Formula & Symmetry & Functional & Remark & Formation energy [eV per atom] & experiment \\
\hline
Sc3As2S & P-3m1 & revTPSS & - & -1.66 & - \\
Au1 Hf1 Pt2 & I4/mmm, #139 & PET-MAD-S 1.6 (machine-learned potential) & - & -0.92 & - \\
LaYAgZn & P4mm & PET-MAD-S 1.6 (machine-learned potential) & - & -0.33 & - \\
PtAl4Si & P4/mmm & rev-vdW-DF2 & - & -0.47 & - \\
Hf2 N4 Ta3 & P$\bar{3}$m1, #164 & OFR2 & - & -1.43 & - \\
Mg1 O6 Sr2 Te1 & C2/m, #12 & optPBE-vdW & - & -2.54 & - \\
Cd3 Mg3 S4 Te2 & P3m1, #156 & PET-OMat-S (machine-learned potential) & - & -0.84 & - \\
C1 Ge4 Si5 & R3m, #160 & SevenNet-l3i5 (machine-learned potential) & - & 0.20 & - \\
Cu1 Hg2 S4 Sb1 & I$\bar{4}$2m, #121 & PBEsol & - & -0.15 & - \\
O7 Pb2 Sr1 Zr1 & C2, #5 & SevenNet-l3i5 (machine-learned potential) & - & -1.85 & - \\
Cd4 Mg1 S4 Se1 & R3m, #160 & PBEsol & - & -0.78 & - \\
Zn3SbI3 & Pm & PBEsol & - & -0.47 & - \\
Ag1 Al1 Ga1 Ni1 & F$\bar{4}$3m, #216 & SevenNet-l3i5 (machine-learned potential) & - & -0.17 & - \\
Al5 In1 P6 & C222, #21 & PET-OMAD-S (machine-learned potential) & - & -0.50 & - \\
AgZn2InO4 & I-42m & SCAN+rVV10 & - & -1.32 & - \\
Ca1 Cs2 S1 Te1 & Ima2, #46 & r2SCAN+D3(BJ)-ATM & - & -1.61 & - \\
S8 Si1 V4 & F$\bar{4}$3m, #216 & rMS-RPBEl & doubtful: it includes the strain energy of another functional's geometry & -0.80 & - \\
Hg1 S1 Se1 Zn1 & Cc, #9 & HSE06 & - & -0.59 & - \\
Ir1 Pt5 Si3 & Amm2, #38 & PET-OMat-S (machine-learned potential) & - & -0.60 & - \\
Cd5 S1 Se2 Te2 & P1, #1 & PBEsol & - & -0.50 & - \\
Ba3SrN4Br2 & P1 & PBEsol & - & -1.26 & - \\
Al2 B1 In1 Sb4 & Amm2, #38 & PBEsol & - & 0.18 & - \\
strontium zirconium oxide & R$\bar{3}$c, #167 & TPSS & - & -3.37 & SrZrO3 (Pnma): formation enthalpy = -422.6 kcal/mol (298 K) \\
bismuth orthoniobate & C2/c, #15 & LDA & doubtful: it includes the strain energy of another functional's geometry & -2.50 & - \\